formula & case & theory & remark & result \\
\hline
β-phase Si3N4 (0001) surface with areal densities of 6.0 NH2/nm² and 6.0 NH/nm² & band of the Mo-N stretch of N bonded to C and Mo (mixed with the C-N stretch of N bonded to C and Mo; bend of NH bonded to Mo and Si; one mode per cell) at the reacting site after the step N-H* + Mo(NtBu)2(NMe2)2 → N-Mo(NtBu)2(NMe2)* + HNMe2, 1.5 nm² cell & GGA-PBEsol & the product may have lower forms & mean internuclear distance r of the bonds taking part in the stretch 1.772 Å \\
clean Mo(110) & band of the N-H stretch of NH bonded to two Mo and N (one mode per cell) at the reacting site after the step N2H4 → NHNH2* + H* (N2H4 dissociates at a bond to H), 1.1 nm² cell & r²SCAN+rVV10 & the product may have lower forms & mean internuclear distance r of the bonds taking part in the stretch 1.019 Å; Cartesian force constant of the bonded pair projected onto the bond axis 39.2 eV/Å² \\
clean Ru(0001) & band of the Si-H stretch of SiH bonded to three Ru (one mode per cell) at the reacting site after the step SiH3(NiPr2) → SiH3* + NiPr2*, 1.0 nm² cell & r²SCAN+rVV10 & the product may have lower forms & mean internuclear distance r of the bonds taking part in the stretch 1.487 Å; Cartesian force constant of the bonded pair projected onto the bond axis 16.4 eV/Å² \\
low-cristobalite SiO2(101) (single-silanol coverage: 4.9 nm⁻²) & band of the O-H stretch of OH bonded to Hf (the highest in wavenumber of 3 such; one mode per cell) at the reacting site before the step Hf-O-H* + InMe3 → Hf-O-InMe2* + CH4 (earlier: HfCl4 binds at O-H and loses Cl as HCl, then H2O replaces the grafted group's Cl with OH, releasing HCl (three times)), 1.6 nm² cell & GGA-PBEsol & - & mean internuclear distance r of the bonds taking part in the stretch 0.964 Å \\
H-terminated Si(100)-(2×1) (one H per dimer atom) & band of the symmetric N-C stretch of CH3 bonded to N (2 modes per cell) at the reacting site after the step Si-H* + HfCp(NMe2)3 → Si-Hf(C5H5)(NMe2)2* + HNMe2, 1.2 nm² cell & GGA-PBEsol & the product may have lower forms & mean internuclear distance r of the bonds taking part in the stretch 1.447 Å \\
a-InGaZnO4 with 6.9 surface OH sites per nm² & band of the symmetric Si-Cl stretch of Cl bonded to Si (the 2nd highest in wavenumber of 3 such; one mode per cell) at the reacting site after the step O-H* + Si2Cl6 → O-Si(SiCl3)Cl2* + HCl (SiCl3 = trichlorosilyl), 1.2 nm² cell & r²SCAN+rVV10 & one small patch, and a learned potential made the glass; the product may have lower forms & mean internuclear distance r of the bonds taking part in the stretch 2.056 Å; Cartesian force constant of the bonded pair projected onto the bond axis 13.9 eV/Å² \\
amorphous Al2O3 with 7.2 OH per nm² & band of the O-H stretch of hydrogen-bonded OH bonded to two Al (the higher in wavenumber of 2 such; one mode per cell) at the reacting site before the step O-H* + HfCl4 → O-HfCl3* + HCl, 1.1 nm² cell & r²SCAN+rVV10 & one small patch, and a learned potential made the glass; other bonds also changed, which the equation doesn't show & mean internuclear distance r of the bonds taking part in the stretch 0.976 Å; Cartesian force constant of the bonded pair projected onto the bond axis 42.9 eV/Å²; hydrogen-to-oxygen distance in the hydrogen bond 1.87 Å \\
clean W(110) & band of the Mo-O stretch of O bonded to Mo and W (mixed with the W-O stretch of O bonded to Mo and W; one mode per cell) at the reacting site before the step MoO2Cl* → MoO2* + Cl* (earlier: MoO2Cl2 dissociates at its bond to Cl), 1.1 nm² cell & rev-vdW-DF2 & other bonds also changed, which the equation doesn't show & mean internuclear distance r of the bonds taking part in the stretch 1.876 Å \\